* cubic Heusler Mn3Ge: r²SCAN (remark: doubtful) average volume per atom 12.9 Å³ per atom